First-principles data

At the transition-state theory on PBE0-D3(BJ) level, the gas-phase reaction Zr(NiPr2)(OMe)3 → ZrH(OMe)3 + iPrN=CMe2 (remark: not checked against measurements; the saddle lies below the separated products) shows a log10 of the high-pressure-limit unimolecular rate constant k∞ in s⁻¹ at 200 °C of -5.6, a log10 of the high-pressure-limit unimolecular rate constant k∞ in s⁻¹ at 300 °C of -2.4 and a log10 of the high-pressure-limit unimolecular rate constant k∞ in s⁻¹ at 400 °C of -0.1.

According to rev-vdW-DF2, the reaction CFO* → CO* + F* on Ir(111) (remark: not checked against measurements) has an energy of reaction with all species adsorbed separately of -0.64 eV.

According to optB86b-vdW, a 180°-twisted PtS2 bilayer with AbC CbA stacking (at -4% biaxial strain, sites lettered from the bottom, anions in capitals) (remark: not checked against measurements; sensitive to the choice of valence shells) has an energy difference relative to the AbC AcB stacking configuration of 80.31 meV per unit cell and a vertical distance between the nearest atomic planes of adjacent layers of 3.664 Å.

According to r2SCAN, cubic cobalt disilicide (CoSi2) (Fm-3m) (fluorite-type structure, under a constant hydrostatic pressure of 4 GPa, in tension along [111], other stresses relaxed, stress and strain counted from the hydrostatic state) (remark: the structure may change to another form before the highest stress) has a strain perpendicular to both the pulling direction and [1-10] at 9.4% axial extension of -2.9 %, a strain perpendicular to both the pulling direction and [1-10] at 10% axial extension of -3.1 %, a strain perpendicular to both the pulling direction and [1-10] at 12.5% axial extension of -3.7 %, a strain perpendicular to both the pulling direction and [1-10] at 15% axial extension of -4.1 %, a strain perpendicular to both the pulling direction and [1-10] at 17.5% axial extension of -4.5 % and a strain perpendicular to both the pulling direction and [1-10] at 20% axial extension of -4.9 %.

According to r²SCAN+rVV10, a free-standing (100) slab of nonpolar orthorhombic (Pbcn) Hf0.5Zr0.5O2 with 6 cation layers (indexed on a 4.9 × 5.7 × 5.2 Å cell, Hf and Zr in alternate planes, at +3% biaxial strain, bare) (remark: not checked against measurements) has an in-plane stress σ along the 5.37 Å cell vector (bulk reference at the same strain, + tensile, − compressive) of 5.73 GPa, a normal stress in the film plane at 90° to the 5.37 Å cell edge for bulk material under identical strain (compression negative) of 3.90 GPa, an absolute in-plane shear stress of the equally strained bulk along the 5.37 Å lattice vector of 0.00 GPa, a tensile surface stress along the 5.37 Å in-plane lattice vector (compression negative) of -4.30 N/m, a surface stress τ transverse to the 5.37 Å unit-cell edge (τ > 0 tensile) of -1.55 N/m and a magnitude of the surface stress f_xy (x along the 5.37 Å cell edge) of 0.05 N/m.

According to HSE06 on r²SCAN geometries, a Ga atom (neighbours O at 1.84, 1.86 and 1.86 Å; nearest metal Zn at 3.02 Å; 1.82 Å from the defect) with the most spin in its sphere at an O vacancy (charge +1; the missing O was bonded to 1 In, 1 Ga and 2 Zn; nearest metals Ga at 1.8 Å, Zn at 2.2 Å, Zn at 2.3 Å, In at 2.5 Å and Zn at 3.5 Å) in amorphous mixed oxide of indium, gallium and zinc in the atomic proportions 2:1:3 (remark: not checked against measurements; a learned potential made the glass; this method's Ga and In couplings were 30 to 70% too small in two measured radicals; the isotropic part lacks core polarization; this form is never the stable one in HSE06) has an A_iso(⁶⁹Ga) of 1434 MHz, a principal value of A(⁶⁹Ga) with the smallest magnitude of 1368 MHz, an intermediate-magnitude principal value of the ⁶⁹Ga hyperfine tensor of 1371 MHz and a principal ⁶⁹Ga HFCC (largest in magnitude) of 1562 MHz.

At the LAK on r²SCAN geometries level, an In atom (bonded to 5 O; 2.94 Å from the defect) at an O vacancy (charge 0; the missing O was bonded to 2 Ga and 1 Zn; nearest metals Ga at 1.4 Å, Ga at 1.5 Å, Zn at 2.8 Å, In at 2.9 Å and In at 3.4 Å) in InGaZnO4 in the amorphous state (remark: such values missed their lab check, which had only other elements; a learned potential made the glass; includes a lasting rearrangement of the glass) shows a C_Q (e²qQ/h) of ¹¹⁵In of -221 MHz.

According to HSE06-D3(BJ)//r²SCAN+rVV10, hexamethyldisilazane adsorbed on amorphous Si3N4, surface groups: 4.3 NH2/nm² + 4.3 NH/nm² (1.16 nm² cell) (remark: not checked against measurements; one patch of a glass that a learned potential made; the slab has a lower form) has a molecular adsorption energy, E(surface + molecule) − E(surface) − E(molecule) of -0.97 eV.

According to ωB97X-D3(BJ), the gas-phase reaction Hf(MeCp)2(CH3)2 + cyclo[OSiH2OSiH2] → Hf(OSiH2OSiH2CH3)(MeCp)2(CH3) (second reactant: a molecular model of a siloxane ring of two Si; surface modeled: silica) has a r_Hf–C (broken bond, product geometry) of 4.86 Å, a Mayer's bond order for the ruptured hafnium-carbon bond in the reaction product of 0.00, a Hf–O internuclear separation for the product's new bond of 1.98 Å, a Mayer bond order (MBO) of the newly formed Hf–O bond in the product of 0.92, a Si–C internuclear separation for the product's new bond of 1.86 Å and a Mayer bond order (MBO) of the newly formed Si–C bond in the product of 1.12.

At the r²SCAN+rVV10//rev-vdW-DF2 level, the reaction Si2Cl6* → SiCl2SiCl3* + Cl* on Si-terminated C54-TiSi2(111) (remark: the same calculation in rev-vdW-DF2 missed its lab check) shows a barrier height from the adsorbed reactant to the transition state of 0.56 eV and an E_TS − E(gas-phase reactant) of 0.06 eV.

At the r²SCAN+rVV10 level, polar orthorhombic HfO2 with Ce substituting for 6.25% of the cations ((001) film at +1% biaxial strain, one quasi-random Hf30Ce2O64 cell) (remark: not checked against measurements) shows a lattice parameter a of 5.304 Å, a cell length b of 5.097 Å and a c-axis lattice constant of 5.042 Å.

At the r²SCAN ΔSCF level, an O atom (neighbours In at 1.99 Å (which has 5 O), In at 2.06 Å (6 O), In at 2.11 Å (6 O)) in In2O3 in the amorphous state (defect-free, quenched sample 3) (remark: not checked against measurements; a learned potential made the glass) shows an O 1s core-level shift (CLS) from the mean O binding energy in the pristine film of -0.40 eV.

According to PBEsol, monoclinic (P21/c) ZrO2 with Mg on 3.12% of the cation sites and compensating vacancies on 1.56% of the O sites (clamped to the polar phase's (111) plane at -1% biaxial strain, in its own lowest orientation, one quasi-random Zr31MgO63 cell) (remark: not checked against measurements; the monoclinic phase is strongly distorted) has a theoretical VBM–CBM gap (counting any defect levels) of 3.85 eV.

At the HSE06 level, Li at an interstitial site (Li_i) in polar orthorhombic hafnia (Pca21) (remark: the carriers may be the host's own; a lower state may be missing; a further charge may be stable; this method missed its lab check) shows a single stable charge state of the dopant of 1 e.

According to optB88-vdW//rev-vdW-DF2, Ta(CH2)(CH3)* → Ta(CH3)* + CH2* on Al-terminated Al3Ta(110) (remark: the same calculation in rev-vdW-DF2 missed its lab check; the saddle has no imaginary mode on a rigid slab) has a barrier height from the adsorbed reactant to the transition state of 1.01 eV.

At the PBE0-D3(BJ)/SMD//B3LYP-D4 level, the aqueous cleavage of the Si-N bond of Si(NH2)2(OH)-NHSiH3 (a cluster model of silicon nitride) by acetic acid (3 further explicit waters, etchant at 1 mol/L, associative path) (remark: this method missed its lab check; in ωB97M-V/SMD it lies below a neighboring minimum, so is no barrier from that side) shows a ΔG‡ for H transfer via TS3 measured from the separated reactants at 25 °C of -16.1 kJ/mol.

At the ωB97M-V//r²SCAN+rVV10 level, the reaction O-H* + Zr(NMe2)4 → O-Zr(NMe2)3* + HNMe2 (first ligand exchange) on a-Ta2O5 with 4.7 OH/nm² (1.27 nm² cell) (remark: not checked against measurements; one patch of a glass that a learned potential made) shows an adsorption energy prior to reaction, negative for binding of -1.61 eV and a reaction energy from separated reactants to adsorbed products, before desorption of -2.21 eV.

According to CCSD(T)//ωB97X-D3(BJ), H⁺ fragment ion production via e⁻ + InH3(PH3) → InH2(PH3) + H⁺ + 2e⁻ in the gas phase (remark: not checked against measurements) has a reaction threshold energy from thermochemistry at 0 K of 16.70 eV.

At the r2SCAN level, the Σ7 (321)[-111] symmetric tilt grain boundary in bcc W (remark: not checked against measurements) shows a W_sep (work of separation) of 5.10 J/m2.

At the transition-state theory on r²SCAN+rVV10 level, an isolated iridium adatom on the (100) surface of copper subjected to 1.5% tensile biaxial strain (remark: not checked against measurements; the prefactor is assumed, and may be tenfold off) shows a surface exchange rate per path for the adatom at 25 °C of 4100 s⁻¹, a surface exchange rate per path for the adatom at 100 °C of 250000 s⁻¹, a surface exchange rate per path for the adatom at 250 °C of 2.7e+07 s⁻¹ and a surface exchange rate per path for the adatom at 400 °C of 3.6e+08 s⁻¹.

According to ωB97M(2) with measured sublimation enthalpies and rev-vdW-DF2's formation energy of the solid, the reaction 2 NiCp2(g) + SiH4(g) → Ni2Si(s) + 4 CpH(g) (remark: the same calculation in ωB97M-V missed its lab check) has an enthalpy change of the reaction at 298 K of -1.46 eV.

According to r²SCAN+rVV10, the reaction C7H5O* + H2O → benzaldehyde + OH* at a full inhibitor layer of benzaldehyde (bound by benzaldehyde → C7H5O* + ½ H2; 2.5 per nm²) on bare ruthenium(0001) (1.57 nm² cell) has a Bader charge of the reacting H atom at the transition state of 0.40 e.

According to r²SCAN-D4//ωB97X-D3(BJ), the gas-phase reaction SiCl3(CH2CH2CH3) + Si(OSiH3)3 → SiCl2(CH2CH2CH3) + SiCl(OSiH3)3 (second reactant: a molecular model of an E′ centre, which is a threefold Si with an unpaired electron; surface modeled: silica) (remark: not checked against measurements) has an enthalpy of the doublet transition state relative to the separated reactants at 298 K of 39.6 kJ/mol.

According to PBE0-D3(BJ)/SMD//B3LYP-D4, the Si–O bond-breaking reaction of the OH⁻ anion with the zirconium silicate cluster Si(OH)3-OZr(OH)3 in water (3 further explicit waters, etchant at 1 mol/L, associative path) (remark: this method missed its lab check; the change with temperature is unreliable; the metal has fewer neighbors than in many solids, so may react far more easily than its film; the metal may hold too few waters; forms with a further bridge, which can be much lower, were left out) has a log10 of the reaction rate per bond in 1/s from the Eyring equation at 80 °C with 1 M etchant of 0.6.